At the DFT-r2SCAN level, Ge₂HfRu₄Si₂Zr₂ (Immm, #71) shows an elastic Debye temperature of 409.8 K.
At the WC level, HgIn₂Pt₃ (P4/mmm, #123) (remark: doubtful: it includes the strain energy of another functional's geometry) shows a formation energy of -0.29 eV per atom.
At the DFT-r2SCAN level, O₄VW (I4₁md, #109) shows a lattice constant a of 6.689 Å, a lattice constant c of 5.612 Å, a density of 7.903 g/cm³ and a mean distance to the nearest neighbour of 1.930 Å.
According to DFT-r2SCAN, MgS (P3m1) has a formation energy of -1.67 eV per atom. Experimentally, MgS (Fm-3m) has a formation enthalpy of -347 kJ/mol (298 K).
According to RPA@r2SCAN, Al₄Ru₃ (R3̄m, #166) has a formation energy of -0.48 eV per atom.
At the DFT-PBEsol level, ordered PbGe₀.₈Sn₀.₂ (Imm2, #44) shows a volume of 32.7 Å³ per atom.
At the DFT-HSE06 level, MnCl3 (R-3) shows a largest spin moment on one atom of 3.907 μB.
According to HSE06@PBE, CNRbS (Pbcm, #57) has a computed band gap of 5.27 eV.
According to DFT-PBEsol, Rb2TcF6 (P-3m1) (remark: doubtful: the average over energy may be far from the value at the Fermi level itself, and can even change the other way) has a density of states within about 0.2 eV of the Fermi level of 1.774 states/eV per atom.
According to HSE06+D3, cinnabar (HgS) (P3221) (-0.75% biaxial strain in the (11-20) plane) (remark: doubtful: two programs disagree under rev-vdW-DF2) has a computed smallest direct gap of 2.571 eV. Measurements on unstrained HgS (α (cinnabar, hexagonal), P3121) find a band gap of 2.0 eV.
At the HSEsol level, CrRu2MgZn (Pmmn) (+2.25% biaxial strain in the (100) plane, other dimensions held) shows a density of states within about 0.4 eV of the Fermi level of 0.307 states/eV per atom, an energy relative to the unstrained cell of 11.91 meV/atom and a mean in-plane stress, positive in tension of 6.036 GPa.
According to SCAN+rVV10, ordered PbS₀.₂Te₀.₄Se₀.₄ (Imm2, #44) (uniaxially strained by +1.5% along [010]) has a computed band gap of 0.57 eV.
According to DFT-r2SCAN, HfTiO4 (P-421m) (remark: doubtful) has a mean electron effective mass of 3.90 electron masses.
According to MACE-MPA-0 (machine-learned potential), Co₅IrTi₆ (Immm, #71) has a formation energy of -0.47 eV per atom.
According to HSEsol, Mg₅Sn₃ (P4/mmm, #123) (lattice parameters set to Cd₅Sn₃ values) has a density of states within about 0.2 eV of the Fermi level of 0.365 states/eV per atom.
According to DFT-PBEsol, ordered Li₀.₅Na₀.₅BiSe₂ (P2/m, #10) (remark: doubtful) has a hole mass (harmonic mean over directions) of 1.024 m_e.
At the HSE06+D3(BJ) level, BrCl₃Ta (C2/m, #12) shows a computed band gap of 2.09 eV.
At the DFT-HSE06 level, Rh₂Ta (Immm, #71) shows a density of states within about 0.2 eV of the Fermi level of 0.612 states/eV per atom and a mean Fermi velocity of 4.282 10⁵ m/s.
At the MACE-MPA-0+D3(BJ) (machine-learned potential) level, CuInSe₃Zn (Cm, #8) shows a lowest optical phonon at the zone centre (negative if imaginary) of 52.68 cm⁻¹.
At the PBEsol+DMFT level, Ni₃Te₄ (R3̄m, #166) (under 10 GPa pressure) shows a largest lasting moment of a d shell in the paramagnet of 0.116 μB, a largest instantaneous moment of a d shell of 0.986 μB and a mass enhancement of the quasiparticles of 1.244.
At the DFT-PBEsol level, C₄Nb₃Ti (Pmm2, #25) (lattice parameters set to TiNb₃B₄ values) shows a density of states within about 0.2 eV of the Fermi level of 0.449 states/eV per atom.
At the r2SCAN+D3(BJ) level, SiH2ClI (Pna21) shows a computed smallest direct gap of 4.542 eV.
According to PET-OMat-S+D3(BJ) (machine-learned potential), Cd₅MgSe₄Te₂ (P3m1, #156) has an elastic constant C44 of 11.60 GPa, a Poisson's ratio (Hill average) of 0.367, a longitudinal speed of sound in a polycrystal of 3.446 km/s, a transverse speed of sound in a polycrystal of 1.577 km/s and an elastic Debye temperature of 170.1 K.
At the optPBE-vdW level, BaO₆RhS (P312, #149) shows a spin polarisation near the Fermi level of -55.68 % and a largest spin moment on one atom of 0.495 μB.